DD-PBE0 on HSE06 geometries run on 4H-SiC [P63mc], N on C's site next to a vacancy of Si, 4H polytype, charge -1, spin 1, on the hexagonal site of C and the quasi-cubic site of Si, about Cs symmetry finished: net spin on all the C atoms = 1.88 electrons, net spin on all the N atoms = 0.00 electrons, net spin on all the Si atoms = 0.12 electrons
DD-PBE0 on HSE06 geometries run on α-quartz SiO2 [No. 154], P incorporated on the Si sublattice paired with C incorporated on the O sublattice (P_Si–C_O), Q = +1, S = 1, ~C1 finished: net spin on all the C atoms = 1.71 electrons, net spin on all the O atoms = 0.21 electrons, net spin on all the P atoms = 0.06 electrons, net spin on all the Si atoms = 0.02 electrons
PBEsol on HSE06 geometries run on monoclinic HfO2 [P21/c], C on O's site next to F on O's site, charge 0, spin 1/2, on the O site with 4 Hf at a mean 2.20 Å and the O site with 3 Hf at a mean 2.08 Å, about C1 symmetry (remark: this charge is never the stable one) finished: net spin on all the C atoms = 0.62 electrons, net spin on all the F atoms = 0.00 electrons, net spin on all the Hf atoms = 0.14 electrons, net spin on all the O atoms = 0.24 electrons
PBEsol on HSE06 geometries run on monoclinic ZrO2, C incorporated on the O sublattice (C_O), q = -1, S = 1/2, 4-fold coordinated O site with a mean Zr–O distance of 2.21 Å, approximate C1 symmetry (remark: this charge is never the stable one) finished: net spin on all the C atoms = 0.64 electrons, net spin on all the O atoms = 0.23 electrons, net spin on all the Zr atoms = 0.13 electrons
DD-PBE0 on HSE06 geometries run on beta-Si3N4, C at an interstitial site (C_i), defect charge 0, total spin 1, approximate point group Cs finished: net spin on all the C atoms = 0.11 electrons, net spin on all the N atoms = 1.70 electrons, net spin on all the Si atoms = 0.19 electrons
r2SCAN on HSE06 geometries run on c-Si, C at an interstitial site paired with C at an interstitial site (C_i–C_i), Q = -1, S = 1/2, point group ~Cs finished: net spin on all the C atoms = 0.58 electrons, net spin on all the Si atoms = 0.42 electrons
hybrid DFT (HSE06) run on wurtzite ZnO, C incorporated on the O sublattice (C_O), charge state +1, total spin 3/2, approximate point group C3v (remark: this charge is never the stable one) finished: net spin on all the C atoms = 2.01 electrons, net spin on all the O atoms = 0.55 electrons, net spin on all the Zn atoms = 0.45 electrons
r2SCAN on HSE06 geometries run on diamond (C), F substitutional (F_C), Q = -2, S = 1/2, point group ~Cs finished: net spin on all the C atoms = 0.94 electrons, net spin on all the F atoms = 0.07 electrons
r2SCAN on HSE06 geometries run on monoclinic Ga2O3, N incorporated on the O sublattice paired with C incorporated on the O sublattice (N_O–C_O), 0 charge state, S = 1/2, on a 3-fold coordinated O site (mean O–Ga distance 1.87 Å) and a 3-fold one (mean O–Ga distance 1.87 Å), near-Cs symmetry (remark: this charge is never the stable one) finished: net spin on all the C atoms = 0.49 electrons, net spin on all the Ga atoms = 0.20 electrons, net spin on all the N atoms = 0.14 electrons, net spin on all the O atoms = 0.17 electrons
DD-PBE0 on HSE06 geometries run on Si2N2O [No. 36], H at an interstitial site paired with C incorporated on the N sublattice (H_i–C_N), -1 charge state, S = 1/2, symmetry close to C1 (remark: this charge is never the stable one) finished: net spin on all the C atoms = 0.36 electrons, net spin on all the H atoms = 0.36 electrons, net spin on all the N atoms = 0.09 electrons, net spin on all the O atoms = 0.07 electrons, net spin on all the Si atoms = 0.12 electrons
hybrid DFT (HSE06) run on zincblende Si0.5Ge0.5, C at an interstitial site (C_i), ordered alloy phase, net charge -1, electron spin 1/2, defect symmetry ≈ Cs finished: net spin on all the C atoms = 0.02 electrons, net spin on all the Ge atoms = 0.69 electrons, net spin on all the Si atoms = 0.29 electrons